HSE06 (relaxed in HSE06) gives an O vacancy occupied by a single H atom in amorphous In-Ga-Zn-O (In:Ga:Zn = 1:1:4) (site-averaged, E_F at the CBM, relative to ½O2 and ½H2) (remark: a learned potential made the glass; not checked against measurements; some of its traps are shallow in r2SCAN, and may ionise in a larger cell) a ΔE_f (charge -1) of 4.51 eV.

transition-state theory on r2SCAN+rVV10 gives tricarbonyl(1,3-cyclohexadiene)ruthenium adsorbed on β-Si3N4(0001) with 6.0 OH/nm² and 6.0 NH/nm² (in-plane cell area 1.50 nm², pressure of the gas 10 Pa) (remark: not checked against measurements; the slab has a lower form) a base-10 logarithm of the equilibrium fractional coverage of the intact adsorbate at 250 °C, without reactions of -8.3.

ωB97X-D3(BJ) gives gaseous ZnMe(OCH2CF3) (name: methyl(2,2,2-trifluoroethoxo)zinc) a charge on the Zn atom from Hirshfeld population analysis (HPA) of 0.54 e, a q_Hirshfeld(CH₃) of -0.19 e and a Hirshfeld charge on the 2,2,2-trifluoroethoxo ligand of -0.35 e.

B2GP-PLYP-D3(BJ)//ωB97X-D3(BJ) gives gaseous CuCl(py) (name: chloro(pyridine)copper) (remark: not checked against measurements; the double hybrid and the other functionals disagree; an electronic state is unsure) an adiabatic ionisation potential (AIP) of 9.23 eV.

ωB97M-V//ωB97X-D3(BJ) predicts that the gas-phase dissociative electron attachment e⁻ + SnMe3 → SnMe2 + CH3⁻ (remark: not checked against measurements) has a 0 K thermochemical threshold energy of 1.61 eV.

RPBE//rev-vdW-DF2 gives adsorbed CH3 on the (0001) surface of ruthenium (slab cell with a surface area of 1.02 nm²) an adsorption energy per adsorbate averaged over the adlayer, 8.8 per square nanometre, negative if bound of -1.39 eV, an adsorption energy per adsorbate averaged over the adlayer, 9.8 per square nanometre, negative if bound of -1.21 eV and an adsorption energy per adsorbate averaged over the adlayer, 11.8 per square nanometre, negative if bound of -0.83 eV.

LDA on r2SCAN geometries gives slip by 1/2[1-10] on (111) in AlN (space group F-43m) (in the glide set) (remark: not checked against measurements) an unstable stacking fault energy γ_usf with relaxation only normal to the slip plane of 8527 mJ/m².

r2SCAN predicts that a Ga atom (with a share of the trapped electrons; neighbours O at 1.84, 1.89 and 1.94 Å; nearest metal Ga at 2.46 Å; 1.8 Å from the defect) at an O vacancy holding one H (charge -1; as H on metal; the missing O was bonded to 3 Ga; nearest metals Ga at 1.3 Å, Ga at 1.8 Å, Ga at 2.5 Å, Ga at 3.0 Å and Ga at 3.1 Å) in amorphous Ga2O3 (remark: not checked against measurements; a learned potential made the glass; metals trap two of the electrons, and in HSE06 such forms are almost never as stable as charge +1; without the cell's charged background, about 0.2 eV higher per unit of positive charge; with the core hole its sign may differ) has an initial-state Ga 1s core-level shift (CLS) from the mean Ga binding energy in the defect-free film of 0.01 eV and a defect-induced initial-state shift in the Ga 1s binding energy of the same atom of -0.15 eV.

r2SCAN+rVV10 predicts that the reaction Hf(MeCp)2Me(OMe) → C14H19HfO* + H* (by C-H scission; Hf(MeCp)2Me(OMe) = methoxo(methyl)bis(methylcyclopentadienyl)hafnium) at a full inhibitor layer of aniline (bound by aniline → C6H6N* + ½ H2; 2.0 per nm²) on bare (110) face of tungsten (in-plane cell area 1.48 nm²) has a partial charge of the reacting W atom at the transition state from Bader analysis of 0.34 e, a partial charge of the reacting C atom at the transition state from Bader analysis of -0.79 e and a partial charge of the reacting H atom at the transition state from Bader analysis of -0.17 e.

HSE06 predicts that a Pt atom occupying a Si lattice site in GeSi3 (space group P-4m2) (ordered alloy, 4-fold Si-coordinated 1c site, mean host bond length 2.36 Å) (remark: this method missed its lab check on levels) has an emission bandwidth at room temperature for hole capture by a center of charge -1 of 0.21 eV.

LAK on r2SCAN geometries predicts that an O atom (neighbours Zn at 1.90 Å (which has 4 O), Zn at 1.99 Å (4 O), Zn at 2.01 Å (4 O), Zn at 2.05 Å (4 O); 2.31 Å from the defect) at interstitial H (charge -1; as H on metal; nearest metals Zn at 1.8 Å, In at 1.9 Å, Zn at 2.0 Å, Zn at 3.0 Å and In at 3.1 Å) in amorphous In-Zn oxide (In:Zn = 1:1) (remark: such values missed their lab check; a learned potential made the glass; it may ionize in a larger cell; usually not the lowest form at this charge; the sign means little, as η is near 1) has a NQCC C_Q for ¹⁷O of -2.30 MHz and an EFG asymmetry parameter η of 0.91.

r2SCAN+rVV10 predicts that H2 adsorbed on amorphous HfO2 with 6.7 OH per nm², carrying the product of O-H* + RuCp2 → O-Ru(C5H5)* + CpH (in-plane cell area 1.19 nm²) (remark: not checked against measurements; one patch of a glass that a learned potential made; the reference surface relaxed to a lower form) has an adsorption energy for molecular (undissociated) adsorption, negative if favourable of -0.28 eV.

rev-vdW-DF2 predicts that CHOH* → HCO* + H* on Co/Si-terminated CoSi(100) (remark: this method missed its lab check) has a barrier height from the adsorbed reactant to the transition state of 0.45 eV.

r2SCAN + one-dimensional multiphonon theory with HSE06 coupling gives a Na atom occupying a Ga lattice site in wurtzite GaN (space group P6_3mc) (net spin moment: 1 μB for charge -1, 0 μB for charge -2) (remark: from an extrapolated curve; other routes probably dominate; such values missed their lab check badly, and real capture can be far faster) a hole capture cross-section σ_p at room temperature via direct multiphonon emission, defect charge q = -2 before capture of 1.2e-15 cm².

PBE0-D3(BJ) on r2SCAN+rVV10 geometries gives the reaction Si-CH3 + H2 → Si-H + CH4 of one molecule with one Si-CH3 bond in amorphous SiCN:H with a hydrogen content of 39 at.% (simulation cell Si36N22C28H54) (lowest identified by screening such bonds) (remark: the same calculation in r2SCAN+rVV10 missed its lab check on reaction energies; the glass is a bond-switching model) a reaction energy (relative to the gas-phase molecule and pristine glass, by-product in the gas phase, negative if exothermic) of -0.56 eV.

r2SCAN+rVV10 gives one Sr atom on free-standing pristine monolayer 1T-SnS2 (at the transition state for passing through) a normal distance to the central plane of the 2D layer of 1.77 angstrom, a q_Bader(Sr) of 1.55 e, a Hirshfeld magnetic moment of Sr of 0.00 Bohr magnetons, a net spin moment of 0 Bohr magnetons, a r_min(Sr–S) of 2.74 angstrom and a distortion energy of the sheet of 6.13 eV.